Relaxed structures from a DFT study of an adatom of K on free-standing monolayer 1T-SnSe2

They can include metastable forms and reference structures, such as a clean host or a free molecule. Learned potentials proposed many of the starting structures, and made any amorphous part.

A slab (KSe72Sn36, charge +1), relaxed in r2SCAN+rVV10:
109
Lattice="22.8928 0 0 -11.4464 19.8258 0 0 0 19" pbc="T T F"
Se 1.92 1.108 6.694
Se 5.737 1.111 6.686
Se 9.542 1.102 6.69
Se 13.351 1.101 6.687
Se 17.157 1.11 6.679
Se 20.976 1.107 6.69
Se 0.002 4.393 6.707
Se 3.831 4.412 6.684
Se 7.64 4.41 6.683
Se 11.446 4.406 6.682
Se 15.254 4.41 6.678
Se 19.064 4.412 6.679
Se -1.905 7.707 6.695
Se 1.908 7.707 6.698
Se 5.726 7.712 6.689
Se 9.54 7.709 6.682
Se 13.353 7.709 6.68
Se 17.169 7.713 6.685
Se -3.813 11.015 6.695
Se 0.002 11.014 6.7
Se 3.816 11.015 6.697
Se 7.63 11.011 6.687
Se 11.447 11.004 6.679
Se 15.264 11.012 6.685
Se -5.724 14.322 6.697
Se -1.907 14.32 6.701
Se 1.909 14.319 6.701
Se 5.726 14.32 6.696
Se 9.541 14.303 6.68
Se 13.354 14.304 6.68
Se -7.64 17.63 6.709
Se -3.817 17.624 6.7
Se 0 17.622 6.698
Se 3.818 17.623 6.696
Se 7.644 17.629 6.705
Se 11.448 17.611 6.691
Sn 0 0 8.22
Sn 3.85 0.015 8.257
Sn 7.646 0.002 8.27
Sn 11.447 0 8.271
Sn 15.248 0.002 8.265
Sn 19.043 0.016 8.251
Sn 1.939 3.326 8.256
Sn 5.747 3.318 8.261
Sn 9.547 3.308 8.264
Sn 13.348 3.308 8.261
Sn 17.148 3.318 8.255
Sn 20.955 3.326 8.251
Sn -3.823 6.62 8.264
Sn 0.001 6.619 8.275
Sn 3.825 6.62 8.269
Sn 7.638 6.613 8.264
Sn 11.447 6.609 8.26
Sn 15.256 6.613 8.259
Sn -5.722 9.913 8.266
Sn -1.907 9.917 8.275
Sn 1.909 9.917 8.277
Sn 5.724 9.913 8.27
Sn 9.539 9.905 8.261
Sn 13.356 9.905 8.259
Sn -7.624 13.204 8.265
Sn -3.811 13.215 8.276
Sn 0.001 13.217 8.28
Sn 3.813 13.215 8.277
Sn 7.626 13.204 8.266
Sn 11.447 13.191 8.255
Sn -5.713 16.516 8.277
Sn -1.903 16.52 8.279
Sn 1.906 16.52 8.277
Sn 5.715 16.516 8.273
Sn 9.536 16.484 8.252
Sn 13.359 16.484 8.253
Se 0 2.198 9.831
Se 3.818 2.204 9.842
Se 7.633 2.205 9.845
Se 11.449 2.204 9.846
Se 15.263 2.205 9.84
Se 19.077 2.204 9.836
Se -1.912 5.501 9.844
Se 1.911 5.502 9.847
Se 5.726 5.508 9.844
Se 9.541 5.508 9.842
Se 13.355 5.508 9.84
Se 17.168 5.507 9.839
Se -3.816 8.81 9.849
Se 7.634 8.812 9.845
Se 11.448 8.811 9.84
Se 15.262 8.811 9.842
Se -5.724 12.114 9.85
Se 9.542 12.114 9.841
Se 13.354 12.114 9.84
Se -7.638 15.419 9.846
Se 7.638 15.42 9.844
Se 11.447 15.418 9.837
Se -9.543 18.726 9.832
Se -5.726 18.73 9.849
Se 5.727 18.73 9.844
Se 9.542 18.727 9.829
Se 0 8.81 9.856
Se 3.817 8.811 9.853
Se -1.908 12.115 9.857
Se 1.909 12.115 9.858
Se 5.726 12.116 9.851
Se -3.816 15.42 9.858
Se 0.001 15.42 9.859
Se 3.818 15.421 9.856
Se -1.907 18.725 9.854
Se 1.91 18.726 9.852
K 22.884 0.001 12.322

A slab (KSe72Sn36, charge +1), relaxed in r2SCAN+rVV10:
109
Lattice="22.8928 0 0 -11.4464 19.8258 0 0 0 19" pbc="T T F"
Se 1.907 1.111 6.693
Se 5.725 1.102 6.685
Se 9.539 1.1 6.685
Se 13.353 1.102 6.683
Se 17.171 1.11 6.691
Se 20.985 1.101 6.703
Se 0.009 4.4 6.692
Se 3.837 4.417 6.664
Se 7.637 4.407 6.675
Se 11.441 4.407 6.674
Se 15.242 4.417 6.663
Se 19.071 4.4 6.691
Se -1.907 7.703 6.693
Se 1.91 7.71 6.684
Se 5.728 7.714 6.675
Se 9.539 7.71 6.673
Se 13.35 7.714 6.675
Se 17.169 7.711 6.683
Se -3.814 11.013 6.692
Se 0 11.013 6.692
Se 3.816 11.014 6.685
Se 7.63 11.008 6.675
Se 11.449 11.008 6.675
Se 15.263 11.015 6.685
Se -5.723 14.32 6.693
Se -1.907 14.318 6.695
Se 1.909 14.319 6.692
Se 5.724 14.317 6.684
Se 9.539 14.295 6.664
Se 13.355 14.317 6.685
Se -7.636 17.626 6.694
Se -3.816 17.622 6.693
Se 0.002 17.622 6.692
Se 3.822 17.626 6.692
Se 7.641 17.618 6.692
Se 11.439 17.619 6.693
Sn -1.907 3.32 8.25
Sn 1.954 3.33 8.235
Sn 17.125 3.33 8.233
Sn 9.54 16.469 8.235
Sn 7.617 19.817 8.25
Sn 3.83 0 8.265
Sn 7.636 -0.001 8.265
Sn 11.442 -0.001 8.264
Sn 15.247 0 8.263
Sn 5.741 3.309 8.253
Sn 9.54 3.305 8.257
Sn 13.338 3.309 8.251
Sn -3.823 6.621 8.263
Sn 0.008 6.621 8.264
Sn 3.829 6.621 8.252
Sn 7.636 6.611 8.253
Sn 11.443 6.611 8.252
Sn 15.25 6.62 8.251
Sn -5.724 9.917 8.264
Sn -1.907 9.918 8.27
Sn 1.91 9.917 8.264
Sn 5.725 9.912 8.257
Sn 9.539 9.907 8.253
Sn 13.354 9.912 8.258
Sn -7.627 13.213 8.265
Sn -3.814 13.217 8.272
Sn -0.001 13.217 8.271
Sn 3.813 13.213 8.264
Sn 7.627 13.199 8.252
Sn 11.451 13.199 8.252
Sn -9.531 16.508 8.265
Sn -5.718 16.519 8.271
Sn -1.907 16.52 8.271
Sn 1.904 16.518 8.269
Sn 5.717 16.508 8.263
Sn -11.432 19.817 8.251
Se 0.004 2.205 9.835
Se 3.815 2.21 9.832
Se 7.632 2.204 9.839
Se 11.448 2.204 9.838
Se 15.264 2.21 9.831
Se 19.075 2.205 9.835
Se -1.907 5.499 9.839
Se 1.914 5.502 9.832
Se 5.725 5.507 9.831
Se 9.54 5.508 9.833
Se 13.354 5.507 9.83
Se 17.164 5.502 9.831
Se -3.816 8.809 9.846
Se 0.002 8.809 9.846
Se 3.817 8.81 9.839
Se 7.633 8.811 9.834
Se 11.446 8.81 9.834
Se 15.262 8.81 9.839
Se -5.724 12.114 9.847
Se 1.909 12.115 9.847
Se 5.725 12.115 9.839
Se 9.539 12.114 9.831
Se 13.353 12.115 9.839
Se -7.633 15.42 9.847
Se 3.818 15.42 9.846
Se 7.639 15.417 9.832
Se 11.439 15.417 9.833
Se -9.545 18.728 9.84
Se -5.724 18.726 9.847
Se -1.907 18.725 9.847
Se 1.91 18.726 9.846
Se 5.73 18.728 9.839
Se 9.539 18.72 9.835
Se -1.907 12.114 9.85
Se -3.815 15.42 9.851
Se 0.002 15.42 9.85
K 20.986 1.101 12.337

A slab (KSe72Sn36, net moment 1 μB), relaxed in r2SCAN+rVV10:
109
Lattice="22.8928 0 0 -11.4464 19.8258 0 0 0 19" pbc="T T F"
Se 1.925 1.115 6.748
Se 5.719 1.106 6.749
Se 13.343 1.106 6.746
Se 17.181 1.114 6.746
Se 3.843 4.408 6.725
Se 7.639 4.407 6.742
Se 11.441 4.397 6.738
Se 15.238 4.42 6.721
Se 19.073 4.391 6.745
Se 1.903 7.717 6.748
Se 5.738 7.719 6.742
Se 9.532 7.715 6.74
Se 13.36 7.721 6.738
Se 17.161 7.718 6.745
Se 7.631 10.999 6.742
Se 11.45 11.008 6.743
Se 9.551 14.295 6.726
Se 11.444 17.602 6.749
Se 9.549 1.104 6.751
Se 20.974 1.109 6.758
Se 0.011 4.403 6.751
Se -1.894 7.71 6.755
Se -3.812 11.014 6.759
Se 0.002 11.004 6.758
Se 3.817 11.015 6.754
Se 15.266 11.006 6.751
Se -5.712 14.325 6.759
Se -1.913 14.323 6.761
Se 1.919 14.324 6.759
Se 5.715 14.321 6.75
Se 13.349 14.321 6.75
Se -7.632 17.625 6.76
Se -3.814 17.611 6.759
Se 0.003 17.622 6.759
Se 3.824 17.612 6.757
Se 7.639 17.615 6.753
Sn 3.833 0 8.329
Sn 7.638 -0.001 8.332
Sn 11.444 -0.001 8.33
Sn 15.25 0.001 8.325
Sn -1.905 3.322 8.305
Sn 1.957 3.33 8.29
Sn 5.743 3.309 8.318
Sn 9.541 3.305 8.324
Sn 13.339 3.308 8.314
Sn 17.123 3.333 8.285
Sn -3.821 6.62 8.324
Sn 0.01 6.621 8.327
Sn 3.83 6.62 8.318
Sn 7.637 6.611 8.32
Sn 11.444 6.611 8.318
Sn 15.251 6.621 8.314
Sn -5.722 9.917 8.33
Sn -1.906 9.917 8.336
Sn 1.912 9.917 8.332
Sn 5.726 9.912 8.326
Sn 9.541 9.908 8.321
Sn 13.355 9.912 8.325
Sn -7.625 13.213 8.333
Sn -3.812 13.217 8.338
Sn 0.001 13.217 8.339
Sn 3.815 13.213 8.333
Sn 7.629 13.2 8.32
Sn 11.454 13.199 8.32
Sn -9.529 16.508 8.329
Sn -5.716 16.518 8.339
Sn -1.905 16.52 8.338
Sn 1.906 16.519 8.337
Sn 5.718 16.508 8.33
Sn 9.542 16.467 8.292
Sn -11.428 19.816 8.304
Sn 7.618 19.817 8.306
Se 0.01 2.22 9.891
Se 3.815 2.212 9.894
Se 7.633 2.215 9.907
Se 11.45 2.204 9.903
Se 15.266 2.225 9.892
Se 19.07 2.208 9.887
Se -1.896 5.49 9.902
Se 1.906 5.495 9.895
Se 5.736 5.502 9.898
Se 9.533 5.504 9.901
Se 13.364 5.503 9.894
Se 17.154 5.494 9.891
Se -3.816 8.817 9.911
Se 0.003 8.808 9.912
Se 3.818 8.819 9.908
Se 7.634 8.81 9.901
Se 11.447 8.82 9.901
Se 15.264 8.809 9.903
Se -5.713 12.109 9.915
Se -1.914 12.109 9.918
Se 1.919 12.11 9.916
Se 5.718 12.11 9.909
Se 9.55 12.109 9.9
Se 13.346 12.109 9.908
Se -7.632 15.429 9.915
Se -3.813 15.419 9.918
Se 0.003 15.43 9.919
Se 3.821 15.42 9.914
Se 7.642 15.429 9.897
Se 11.44 15.418 9.895
Se -9.533 18.722 9.904
Se -5.731 18.722 9.915
Se -1.896 18.721 9.915
Se 1.903 18.723 9.913
Se 5.744 18.725 9.904
Se 9.529 18.709 9.892
K 20.984 1.102 12.279

A slab (KSe72Sn36, net moment 1 μB), relaxed in r2SCAN+rVV10:
109
Lattice="22.8928 0 0 -11.4464 19.8258 0 0 0 19" pbc="T T F"
Se 1.922 1.094 6.731
Se 5.744 1.113 6.74
Se 17.151 1.102 6.736
Se 20.972 1.109 6.735
Se 3.846 4.422 6.736
Se 7.636 4.417 6.749
Se 15.242 4.418 6.749
Se 19.068 4.423 6.736
Se 11.439 11.005 6.749
Se 9.54 14.285 6.735
Se 13.355 14.295 6.739
Se 11.46 17.615 6.731
Se 9.545 1.093 6.757
Se 13.349 1.103 6.758
Se -0.011 4.406 6.753
Se 11.455 4.412 6.756
Se -1.908 7.701 6.759
Se 1.909 7.711 6.76
Se 5.728 7.705 6.756
Se 9.542 7.709 6.757
Se 13.353 7.7 6.756
Se 17.166 7.715 6.758
Se -3.823 11.02 6.766
Se 0.009 11.02 6.768
Se 3.807 11.02 6.764
Se 7.639 11.013 6.755
Se 15.273 11.014 6.758
Se -5.722 14.307 6.761
Se -1.907 14.319 6.771
Se 1.907 14.309 6.767
Se 5.723 14.317 6.759
Se -7.646 17.632 6.756
Se -3.804 17.628 6.761
Se -0.008 17.627 6.766
Se 3.824 17.628 6.759
Se 7.626 17.634 6.752
Sn 0.001 0 8.254
Sn 3.852 0.017 8.3
Sn 7.646 0.001 8.332
Sn 11.447 0 8.341
Sn 15.249 0.002 8.33
Sn 19.042 0.015 8.297
Sn 1.94 3.327 8.296
Sn 5.746 3.317 8.32
Sn 9.546 3.307 8.335
Sn 13.349 3.307 8.335
Sn 17.148 3.317 8.319
Sn 20.954 3.328 8.297
Sn -3.823 6.62 8.331
Sn 0.001 6.618 8.333
Sn 3.824 6.62 8.33
Sn 7.638 6.613 8.334
Sn 11.447 6.609 8.338
Sn 15.257 6.613 8.335
Sn -5.722 9.913 8.341
Sn -1.907 9.916 8.344
Sn 1.908 9.916 8.343
Sn 5.724 9.913 8.339
Sn 9.539 9.906 8.334
Sn 13.356 9.906 8.336
Sn -7.624 13.204 8.332
Sn -3.812 13.216 8.345
Sn 0.001 13.217 8.349
Sn 3.813 13.216 8.343
Sn 7.626 13.205 8.329
Sn 11.447 13.192 8.319
Sn -5.715 16.517 8.336
Sn -1.904 16.52 8.345
Sn 1.906 16.52 8.343
Sn 5.716 16.516 8.332
Sn 9.536 16.483 8.296
Sn 13.359 16.482 8.299
Se -0.009 2.196 9.871
Se 3.825 2.195 9.892
Se 7.621 2.199 9.909
Se 11.456 2.199 9.918
Se 15.256 2.198 9.909
Se 19.092 2.195 9.891
Se -1.909 5.497 9.901
Se 1.912 5.509 9.902
Se 5.723 5.505 9.907
Se 9.539 5.517 9.916
Se 13.356 5.507 9.914
Se 17.171 5.515 9.909
Se -3.823 8.803 9.921
Se 0.01 8.801 9.921
Se 3.808 8.804 9.919
Se 7.64 8.807 9.917
Se 11.438 8.807 9.916
Se 15.271 8.806 9.918
Se -5.724 12.117 9.92
Se -1.908 12.124 9.927
Se 1.91 12.115 9.924
Se 5.726 12.127 9.918
Se 9.541 12.118 9.906
Se 13.352 12.128 9.909
Se -7.651 15.417 9.905
Se -3.81 15.417 9.923
Se -0.007 15.416 9.927
Se 3.829 15.418 9.921
Se 7.631 15.416 9.902
Se 11.459 15.416 9.891
Se -9.54 18.725 9.871
Se -5.73 18.744 9.905
Se -1.909 18.725 9.92
Se 1.911 18.735 9.92
Se 5.732 18.731 9.901
Se 9.54 18.736 9.871
K -0.003 0.003 12.269

A slab (KSe72Sn36, charge +1), relaxed in HSE06:
109
Lattice="22.9362 0 0 -11.4681 19.8634 0 0 0 19" pbc="T T F"
Se 1.922 1.11 6.682
Se 5.746 1.112 6.67
Se 9.561 1.104 6.678
Se 13.377 1.105 6.681
Se 17.19 1.113 6.676
Se 21.013 1.11 6.685
Se -0.001 4.398 6.7
Se 3.836 4.42 6.67
Se 7.655 4.42 6.67
Se 11.469 4.416 6.675
Se 15.282 4.42 6.676
Se 19.099 4.42 6.676
Se -1.912 7.721 6.688
Se 1.909 7.721 6.685
Se 5.736 7.727 6.676
Se 9.559 7.724 6.674
Se 13.379 7.724 6.677
Se 17.2 7.727 6.682
Se -3.823 11.035 6.687
Se -0.001 11.034 6.687
Se 3.822 11.036 6.684
Se 7.645 11.032 6.678
Se 11.469 11.024 6.673
Se 15.292 11.032 6.681
Se -5.737 14.348 6.686
Se -1.913 14.346 6.687
Se 1.912 14.347 6.687
Se 5.737 14.349 6.686
Se 9.559 14.331 6.673
Se 13.378 14.33 6.673
Se 11.468 17.644 6.683
Se -7.659 17.664 6.698
Se -3.827 17.657 6.685
Se 0.001 17.656 6.685
Se 3.827 17.658 6.688
Se 7.659 17.665 6.701
Sn 0 0 8.195
Sn 3.856 0.017 8.229
Sn 7.66 0.002 8.24
Sn 11.468 0 8.245
Sn 15.277 0.002 8.245
Sn 19.079 0.017 8.233
Sn 1.943 3.332 8.23
Sn 5.758 3.324 8.23
Sn 9.564 3.314 8.238
Sn 13.372 3.314 8.242
Sn 17.178 3.324 8.237
Sn 20.994 3.332 8.233
Sn -3.831 6.633 8.246
Sn 3.831 6.633 8.24
Sn 7.652 6.626 8.237
Sn 11.468 6.621 8.24
Sn 15.285 6.626 8.243
Sn -5.734 9.932 8.247
Sn 1.911 9.936 8.248
Sn 5.734 9.932 8.242
Sn 9.556 9.924 8.239
Sn 13.38 9.924 8.241
Sn -7.639 13.229 8.243
Sn -3.819 13.24 8.249
Sn 3.819 13.241 8.248
Sn 7.639 13.229 8.242
Sn 11.468 13.215 8.233
Sn -5.725 16.548 8.249
Sn 9.554 16.515 8.232
Sn 13.382 16.515 8.231
Sn -1.908 16.551 8.248
Sn 1.908 16.551 8.249
Sn 0 6.631 8.25
Sn -1.911 9.936 8.25
Sn 0 13.242 8.25
Sn 5.725 16.548 8.252
Se 0.001 2.198 9.794
Se 3.826 2.209 9.798
Se 7.645 2.209 9.801
Se 11.467 2.207 9.807
Se 15.29 2.208 9.806
Se 19.112 2.208 9.804
Se -1.914 5.512 9.809
Se 1.916 5.512 9.806
Se 5.735 5.517 9.8
Se 9.556 5.518 9.803
Se 13.378 5.518 9.806
Se 17.201 5.518 9.807
Se -3.822 8.829 9.813
Se 0.001 8.828 9.815
Se 3.823 8.828 9.809
Se 7.645 8.828 9.805
Se 11.467 8.828 9.804
Se 15.29 8.829 9.809
Se -5.734 12.14 9.812
Se -1.911 12.139 9.815
Se 1.911 12.138 9.813
Se 5.734 12.139 9.81
Se 9.558 12.138 9.803
Se 13.378 12.138 9.804
Se -7.651 15.45 9.807
Se -0.001 15.449 9.814
Se 3.823 15.449 9.815
Se 7.652 15.449 9.807
Se 11.469 15.446 9.801
Se -3.823 15.45 9.814
Se -9.564 18.765 9.794
Se -5.737 18.766 9.805
Se -1.912 18.76 9.81
Se 1.911 18.759 9.812
Se 5.737 18.765 9.809
Se 9.565 18.764 9.796
K 0.001 0.001 12.33

A slab (KSe72Sn36, charge +1), relaxed in HSE06:
109
Lattice="22.9362 0 0 -11.4681 19.8634 0 0 0 19" pbc="T T F"
Se 9.557 14.325 6.65
Se 1.905 1.114 6.688
Se 5.732 1.104 6.668
Se 9.557 1.103 6.665
Se 13.382 1.104 6.672
Se 17.208 1.114 6.693
Se 21.024 1.103 6.705
Se 0.007 4.404 6.69
Se 3.84 4.424 6.652
Se 7.651 4.414 6.655
Se 11.465 4.414 6.658
Se 15.275 4.423 6.657
Se 19.107 4.404 6.693
Se -1.911 7.713 6.681
Se 1.911 7.721 6.669
Se 5.738 7.727 6.655
Se 9.558 7.723 6.652
Se 13.378 7.727 6.657
Se 17.203 7.722 6.671
Se -3.821 11.031 6.67
Se 0 11.031 6.67
Se 3.823 11.035 6.663
Se 7.645 11.03 6.654
Se 11.471 11.03 6.655
Se 15.292 11.035 6.664
Se -5.736 14.348 6.668
Se -1.911 14.345 6.668
Se 1.914 14.348 6.67
Se 5.737 14.347 6.668
Se 13.378 14.347 6.667
Se -7.655 17.662 6.677
Se -3.825 17.657 6.669
Se 0.004 17.657 6.671
Se 3.833 17.662 6.681
Se 7.657 17.656 6.689
Se 11.456 17.656 6.687
Sn 3.837 0 8.237
Sn 7.65 -0.001 8.229
Sn 11.463 -0.001 8.231
Sn 15.276 0 8.242
Sn -1.91 3.325 8.24
Sn 1.959 3.337 8.215
Sn 5.752 3.315 8.221
Sn 9.557 3.312 8.223
Sn 13.362 3.315 8.225
Sn 17.157 3.337 8.22
Sn -3.83 6.633 8.241
Sn 0.009 6.633 8.24
Sn 3.837 6.633 8.221
Sn 7.651 6.623 8.217
Sn 11.464 6.623 8.219
Sn 15.278 6.633 8.225
Sn -5.735 9.936 8.23
Sn -1.911 9.937 8.235
Sn 1.914 9.936 8.229
Sn 5.736 9.93 8.221
Sn 9.558 9.926 8.217
Sn 13.379 9.931 8.223
Sn -7.642 13.238 8.228
Sn -3.821 13.243 8.231
Sn -0.001 13.243 8.231
Sn 3.82 13.238 8.229
Sn 7.642 13.224 8.22
Sn 11.473 13.224 8.22
Sn -9.55 16.54 8.236
Sn 1.907 16.55 8.236
Sn 5.728 16.539 8.238
Sn 9.557 16.498 8.213
Sn -5.73 16.55 8.233
Sn -1.911 16.551 8.231
Sn -11.455 19.855 8.237
Sn 7.633 19.855 8.24
Se 0.002 2.206 9.81
Se 3.825 2.214 9.792
Se 7.646 2.207 9.79
Se 11.466 2.207 9.792
Se 15.289 2.214 9.797
Se 19.114 2.207 9.812
Se -1.91 5.513 9.806
Se 1.921 5.515 9.793
Se 5.738 5.519 9.784
Se 9.557 5.518 9.784
Se 13.377 5.519 9.787
Se 17.195 5.515 9.797
Se -3.823 8.83 9.801
Se 0.002 8.829 9.8
Se 3.825 8.828 9.79
Se 7.647 8.827 9.782
Se 11.468 8.828 9.784
Se 15.29 8.83 9.792
Se -5.734 12.14 9.794
Se -1.911 12.14 9.797
Se 1.912 12.139 9.794
Se 5.735 12.136 9.789
Se 9.558 12.135 9.783
Se 13.38 12.138 9.789
Se -7.645 15.448 9.797
Se -3.823 15.449 9.796
Se -0.001 15.448 9.797
Se 3.823 15.447 9.8
Se 7.653 15.443 9.791
Se 11.463 15.443 9.791
Se -9.559 18.761 9.802
Se -5.733 18.76 9.798
Se -1.912 18.759 9.795
Se 1.909 18.759 9.801
Se 5.739 18.76 9.806
Se 9.559 18.758 9.809
K 21.02 1.101 12.35

A slab (KSe72Sn36, net moment 1 μB), relaxed in HSE06:
109
Lattice="22.9362 0 0 -11.4681 19.8634 0 0 0 19" pbc="T T F"
Se 1.926 1.096 6.733
Se 5.756 1.116 6.745
Se 17.181 1.103 6.749
Se 21.008 1.113 6.742
Se 3.854 4.433 6.742
Se 19.103 4.432 6.748
Se 9.556 14.31 6.744
Se 13.379 14.32 6.744
Se 11.481 17.647 6.734
Se 9.564 1.095 6.769
Se 13.374 1.106 6.773
Se -0.015 4.414 6.761
Se 7.651 4.427 6.758
Se 11.477 4.421 6.769
Se 15.268 4.426 6.762
Se -1.913 7.715 6.771
Se 1.912 7.727 6.77
Se 5.739 7.72 6.766
Se 9.56 7.723 6.767
Se 13.378 7.713 6.767
Se 17.197 7.728 6.77
Se -3.831 11.041 6.776
Se 0.009 11.042 6.781
Se 3.813 11.042 6.777
Se 7.652 11.035 6.767
Se 11.459 11.025 6.757
Se 15.301 11.034 6.766
Se -5.733 14.333 6.768
Se -1.91 14.346 6.782
Se 1.911 14.336 6.783
Se 5.733 14.346 6.774
Se -7.663 17.667 6.761
Se -3.811 17.662 6.77
Se -0.008 17.661 6.78
Se 3.831 17.663 6.776
Se 7.638 17.669 6.765
Sn 0.001 0 8.241
Sn 3.859 0.018 8.289
Sn 7.66 0.001 8.327
Sn 11.468 0 8.341
Sn 15.277 0.002 8.332
Sn 19.077 0.017 8.295
Sn 1.944 3.333 8.286
Sn 5.757 3.324 8.311
Sn 9.563 3.314 8.332
Sn 13.373 3.314 8.335
Sn 17.179 3.324 8.318
Sn 20.992 3.335 8.293
Sn -3.832 6.633 8.329
Sn 0 6.63 8.328
Sn 3.83 6.633 8.324
Sn 7.652 6.626 8.33
Sn 11.468 6.621 8.334
Sn 15.285 6.625 8.333
Sn -5.734 9.932 8.336
Sn -1.912 9.935 8.341
Sn 1.911 9.935 8.341
Sn 5.734 9.932 8.336
Sn 9.556 9.924 8.33
Sn 13.38 9.925 8.33
Sn -7.639 13.229 8.324
Sn -3.82 13.241 8.34
Sn 0 13.243 8.348
Sn 3.82 13.241 8.343
Sn 7.64 13.23 8.327
Sn 11.468 13.216 8.312
Sn -5.727 16.549 8.327
Sn 5.727 16.548 8.334
Sn 9.554 16.514 8.289
Sn 13.382 16.512 8.288
Sn -1.909 16.552 8.342
Sn 1.909 16.552 8.345
Se -0.008 2.196 9.848
Se -9.561 18.763 9.845
Se 9.564 18.775 9.85
Se 3.833 2.199 9.867
Se 7.632 2.204 9.889
Se 11.476 2.204 9.903
Se 15.284 2.203 9.895
Se 19.128 2.199 9.873
Se -1.914 5.507 9.883
Se 1.915 5.519 9.881
Se 5.733 5.515 9.886
Se 9.556 5.529 9.898
Se 13.379 5.518 9.898
Se 17.202 5.527 9.893
Se -3.833 8.821 9.903
Se 0.009 8.817 9.904
Se 3.814 8.819 9.901
Se 7.655 8.823 9.899
Se 11.459 8.824 9.897
Se 15.299 8.824 9.9
Se -5.737 12.141 9.9
Se -1.914 12.148 9.909
Se 1.912 12.138 9.909
Se 5.738 12.15 9.903
Se 9.56 12.141 9.887
Se 13.377 12.151 9.887
Se -7.668 15.446 9.881
Se -3.82 15.447 9.903
Se -0.01 15.446 9.912
Se 3.837 15.447 9.908
Se 7.647 15.445 9.885
Se 11.482 15.444 9.868
Se -5.743 18.781 9.882
Se -1.915 18.761 9.903
Se 1.913 18.772 9.907
Se 5.744 18.768 9.886
K 0.006 0.006 12.267

A slab (KSe72Sn36, net moment 1 μB), relaxed in HSE06:
109
Lattice="22.9362 0 0 -11.4681 19.8634 0 0 0 19" pbc="T T F"
Se 1.929 1.119 6.738
Se 17.206 1.119 6.74
Se 21.009 1.112 6.739
Se 0.01 4.415 6.741
Se 3.853 4.42 6.725
Se 15.258 4.432 6.729
Se 19.102 4.401 6.738
Se 9.566 14.317 6.729
Se 7.649 17.646 6.744
Se 11.462 17.632 6.739
Se 5.731 1.111 6.756
Se 9.565 1.109 6.769
Se 13.361 1.111 6.758
Se 7.654 4.419 6.758
Se 11.458 4.408 6.758
Se -1.902 7.729 6.757
Se 1.905 7.736 6.753
Se 5.75 7.736 6.756
Se 9.547 7.73 6.761
Se 13.379 7.736 6.757
Se 17.186 7.736 6.754
Se -3.825 11.037 6.773
Se -0.001 11.027 6.772
Se 3.822 11.036 6.768
Se 7.644 11.017 6.758
Se 11.468 11.026 6.759
Se 15.29 11.025 6.767
Se 5.721 14.347 6.759
Se 13.371 14.345 6.756
Se -5.724 14.351 6.773
Se -1.921 14.352 6.78
Se 1.919 14.352 6.775
Se -3.822 17.645 6.774
Se 3.824 17.646 6.763
Se -7.647 17.657 6.761
Se -0.002 17.657 6.777
Sn 3.835 0.001 8.312
Sn 7.648 0 8.333
Sn 11.463 0 8.335
Sn 15.276 0.002 8.315
Sn -1.913 3.327 8.276
Sn 1.959 3.338 8.266
Sn 5.75 3.316 8.313
Sn 9.555 3.313 8.331
Sn 13.361 3.316 8.315
Sn 17.151 3.34 8.268
Sn 0.006 6.634 8.31
Sn 3.833 6.634 8.311
Sn 7.648 6.624 8.327
Sn 11.463 6.624 8.328
Sn 15.277 6.634 8.313
Sn 19.104 6.633 8.311
Sn -5.737 9.936 8.33
Sn -1.914 9.936 8.332
Sn 1.912 9.936 8.33
Sn 5.734 9.931 8.329
Sn 9.555 9.927 8.327
Sn 13.377 9.931 8.33
Sn -7.644 13.239 8.332
Sn -3.823 13.243 8.342
Sn -0.002 13.244 8.342
Sn 3.819 13.239 8.333
Sn 7.64 13.226 8.315
Sn 11.472 13.225 8.315
Sn -9.551 16.541 8.313
Sn 5.726 16.542 8.318
Sn 9.557 16.497 8.27
Sn -5.731 16.551 8.335
Sn -1.913 16.553 8.344
Sn 1.907 16.552 8.338
Sn -11.455 19.855 8.275
Sn 7.631 19.856 8.276
Se 0 2.223 9.85
Se 19.111 2.209 9.847
Se 3.813 2.216 9.864
Se 7.64 2.221 9.895
Se 11.47 2.21 9.894
Se 15.298 2.23 9.869
Se -1.902 5.496 9.867
Se 1.902 5.501 9.864
Se 5.739 5.511 9.883
Se 9.546 5.514 9.895
Se 13.39 5.512 9.884
Se 17.186 5.501 9.867
Se -3.826 8.831 9.892
Se -0.001 8.82 9.89
Se 3.82 8.835 9.892
Se 7.644 8.828 9.893
Se 11.466 8.839 9.895
Se 15.29 8.825 9.892
Se -5.729 12.132 9.902
Se -1.921 12.131 9.906
Se 1.921 12.132 9.903
Se 5.727 12.136 9.895
Se 9.566 12.137 9.885
Se 13.366 12.136 9.894
Se -7.655 15.464 9.894
Se -3.827 15.451 9.907
Se 0.001 15.461 9.909
Se 3.829 15.453 9.896
Se 7.656 15.465 9.87
Se 11.456 15.453 9.866
Se -9.558 18.761 9.868
Se -5.752 18.761 9.894
Se -1.904 18.758 9.905
Se 1.907 18.761 9.897
Se 5.76 18.764 9.871
Se 9.544 18.752 9.85
K 21.02 1.107 12.275
